Simulation summary

Q: What does hybrid DFT (HSE06) give for F at the O position adjacent to Lu at the Hf position (F$_{\mathrm{O}}$–Lu$_{\mathrm{Hf}}$) in monoclinic HfO$_2$ (in its lowest form at each charge) (remark: not checked against measurements)?
A: The Ω$_{rel}$ at q = 0 is 4.8 Å^3, the slope of the defect formation energy versus biaxial strain in the (001) plane (tensile positive) for charge state 0 is -83 meV/% and the strain coefficient of the formation energy for uniaxial stress along [100], tension positive, charge state q = 0 is -35 meV/%.

Q: What does hybrid DFT (HSE06) give for Si at the Sb position adjacent to H at an interstitial site (Si$_{\mathrm{Sb}}$–H$_{\mathrm{i}}$) in GaSb (in its lowest form at each charge) (remark: not checked against measurements)?
A: The Ω$_{rel}$ at q = 0 is -2.1 Å^3, the slope of the defect formation energy versus biaxial strain in the (001) plane (tensile positive) for charge state 0 is 8 meV/%, the strain derivative of the defect formation energy for uniaxial stress along [110] (tensile strain positive), charge state 0, minimum over defect orientations is -6 meV/% and the highest slope of formation energy vs. tensile strain among defect orientations, uniaxial stress along [110], charge 0 is 14 meV/%.

Task: estimate the DD-r²SCAN result for Ag at the Ga position (Ag$_{\mathrm{Ga}}$) in GaAs (in its lowest form at each charge).
Answer: Ω$_{rel}$ at q = 0 5.4 Å^3, slope of the defect formation energy versus biaxial strain in the (001) plane (tensile positive) for charge state 0 -29 meV/%, strain derivative of the defect formation energy for uniaxial stress along [110] (tensile strain positive), charge state 0, minimum over defect orientations -26 meV/% and highest slope of formation energy vs. tensile strain among defect orientations, uniaxial stress along [110], charge 0 -2 meV/%

Task: estimate the DD-r²SCAN result for F on C's site next to Si on C's site in 4H-SiC [P63mc] (in its lowest form at each charge) (remark: not checked against measurements).
Answer: Ω$_{rel}$ for q = +3 with E$_F$ at the valence-band maximum 20.5 Å^3, relaxation volume ΔV$_{rel}$ of the +3 charge state, Fermi energy at the conduction band edge 21.9 Å^3, ∂E^f/∂ε$_{biax}$, (001) plane, tensile ε > 0, q = +3, E$_F$ = VBM -613 meV/%, dE_f/dε for uniaxial stress ∥ [100] (ε > 0 in tension, q = +3, E$_F$ = E$_{VBM}$, min. over orientations) -299 meV/% and max. dE_f/dε over orientations (uniaxial stress ∥ [100], tensile ε > 0, q = +3, E$_F$ = E$_{VBM}$) -174 meV/%

Q: What does DD-r²SCAN give for Fe on Y's site in cubic Y2O3 [Ia-3] (in its lowest form at each charge) (remark: not checked against measurements)?
A: The Ω$_{rel}$ at q = 0 is -12.2 Å^3.

Q: What does DFT (r2SCAN) give for Cu at the Al position (Cu$_{\mathrm{Al}}$) in AlAs (in its lowest form at each charge) (remark: not checked against measurements)?
A: The Ω$_{rel}$ for q = -1 with E$_F$ at the valence-band maximum is -3.6 Å^3, the relaxation volume ΔV$_{rel}$ of the -1 charge state, Fermi energy at the conduction band edge is -0.5 Å^3, the minimum dE_f/dε over defect orientations for biaxial tensile strain in the (001) plane, q = -1, E$_F$ at the VBM is -41 meV/%, the maximum dE_f/dε over defect orientations for biaxial tensile strain in the (001) plane, q = -1, E$_F$ at the VBM is 48 meV/%, the dE_f/dε for uniaxial stress ∥ [110] (ε > 0 in tension, q = -1, E$_F$ = E$_{VBM}$, min. over orientations) is -20 meV/% and the max. dE_f/dε over orientations (uniaxial stress ∥ [110], tensile ε > 0, q = -1, E$_F$ = E$_{VBM}$) is 23 meV/%.

Q: What does DD-r²SCAN give for Al on Zr's site next to Si on Hf's site in HfZrO4 [Pc] (an ordered alloy, in its lowest form at each charge) (remark: not checked against measurements)?
A: The Ω$_{rel}$ for q = -1 with E$_F$ at the valence-band maximum is -6.3 Å^3, the relaxation volume ΔV$_{rel}$ of the -1 charge state, Fermi energy at the conduction band edge is -8.5 Å^3, the ∂E^f/∂ε$_{biax}$, (001) plane, tensile ε > 0, q = -1, E$_F$ = VBM is 121 meV/% and the strain derivative of the defect formation energy under uniaxial tension along [100], charge state -1, Fermi level at the VBM is -65 meV/%.

Task: estimate the DFT-PBEsol result for interstitial S in cubic BAs [F-43m] (in the lowest form on its migration path) (remark: not checked against measurements).
Answer: Ω$_{rel}$ at q = 0 21.5 Å^3